Computed values

Calculations on the F-S pair, with F off-centre on a vacant Ru site and S on the Ru site, in ruthenium (P6₃/mmc) (96-site supercell, 2.59 Å apart, on lattice sites 2.71 Å apart, sharing no host neighbours, F beside 3 Ru) with r2SCAN yield a change in the relaxation volume on pairing of -0.4 Å³, a largest displacement of a host atom of 0.10 Å, a Bader charge of F of -0.70 e, a shortest F-Ru distance of 2.19 Å, a displacement of F off the lattice site of 0.79 Å and a Bader charge of S of -0.52 e.
With PBEsol ΔSCF on r2SCAN+rVV10 geometries, we obtain for an N atom (bonded to N, and to Hf of the surface) of intact adsorbed N2 on fluorine-terminated m-HfO₂(001) with a bridging F density of 7.6 nm⁻² (coverage 0.95 per nm²) (remark: not checked against measurements; one of several forms of this termination; the surface is metastable, as it has a lower form; less sure, as electrons probably drifted into a level that the hole pulls down) a core-level N 1s binding-energy shift (relative to N bonded to N in gaseous N2) of -1.39 eV.